Calculated properties

Q: What does HSE06 give for trigonal intermetallic Mg4Rh2Ag3 in P-3m1, trigonal?
A: The density of states within about 0.2 eV of the Fermi level is 0.245 states/eV per atom.

Q: What does PET-OMat-S (machine-learned potential) give for monoclinic CrMo2N6Ta2W in Cm, monoclinic?
A: The bulk modulus is 335 GPa.

Q: What does SOGGA give for monoclinic As2GaIn2Sb in Pm, monoclinic?
A: The formation energy is -0.12 eV per atom.

Q: What does r2SCAN give for a (110) slab of monoclinic Ti3Te4 (titanium telluride) in C2/m, monoclinic (7.1 Å slab)?
A: The surface energy is 0.68 J/m².

Q: What does r2SCAN give for a (11-20) slab of trigonal BaOsCoO6 (barium osmium cobalt oxide) in P312, trigonal (10.2 Å slab)?
A: The net magnetic moment is 0.11 μB per atom.

Q: What does PET-OMAD-S (machine-learned potential) give for tetragonal Sc5Se4Si in I4/m, tetragonal?
A: The volume is 19.7 Å³ per atom.

Q: What does HSE06 give for As incorporated on the P sublattice in rhombohedral PTeY2 in R-3m, rhombohedral (doped with 7.69% arsenic)?
A: The density of states within about 0.4 eV of the Fermi level is 0.303 states/eV per atom.

Q: What does PBEsol give for the (110) surface of SnSiGe2 in Imm2 (11.8 Å film, hydrogen-capped)?
A: The electron affinity is 3.58 eV.